DFT results

Calculations on GeTi2O6 (C222) with PBE (remark: doubtful) yield an electron effective mass of 1.58 mₑ.